DFT results

ordered In0.2Ga0.4Al0.4As (space group I-4m2, No. 119) ((001) plane strained biaxially by +3%) was studied in r²SCAN+D3(BJ), where its hole effective mass (harmonic mean over directions) equals 0.139 m₀.

Within rVV10, Al2B3N3P2 (space group Cm) (at 5 GPa) is found to have a hole effective mass (harmonic mean over directions) of 0.456 m₀.

PbSrHfZrO6 (space group F-43m, No. 216) was studied in DFT-PBE (remark: doubtful), where its hole effective mass (harmonic mean over directions) equals 1.496 m₀.

Within PBEsol+D3(BJ), HgZn3Se2Te2 (space group Pmm2) (+1.5% uniaxial strain along [100]) is found to have a hole effective mass (harmonic mean over directions) of 0.110 m₀.

Within DFT-PBEsol, Ba2YPaO6 (space group Fm-3m) is found to have a hole effective mass (harmonic mean over directions) of 0.987 m₀.

LaAgTi2O6 (space group P4/mmm, No. 123) was studied in DFT-PBE (remark: doubtful), where its hole effective mass (harmonic mean over directions) equals 1.506 m₀.

Within DFT-PBEsol, a 2D slab of ordered MoS1.5Se0.5 (+1.5% uniaxial strain along the shortest lattice vector) (remark: doubtful) is found to have a hole effective mass (harmonic mean over directions) of 0.589 m₀.

ordered Si2.5Ge0.5N4 (space group Pm, No. 6) (ε_[100] = +0.75%, uniaxial) was studied in GFN1-xTB (tight binding), where its hole effective mass (harmonic mean over directions) equals 1.682 m₀.

Pb2ZnO3 (space group C2/m, No. 12) (fixed Sn2ZnO3 cell) was studied in DFT-r2SCAN, where its hole effective mass (harmonic mean over directions) equals 0.913 m₀.

Within mBJ, YInAlN3 (space group I4mm, No. 107) (fixed YInGaN3 cell) is found to have a hole effective mass (harmonic mean over directions) of 0.423 m₀.

Within DFT-PBE, ordered SrZr0.5Ti0.5O3 (space group I4/m, No. 87) ((110) plane strained biaxially by -3%) (remark: doubtful) is found to have a hole effective mass (harmonic mean over directions) of 2.125 m₀.

Within LDA (VWN), GeBi3SbTe7 (space group P3m1) is found to have a hole effective mass (harmonic mean over directions) of 0.080 m₀.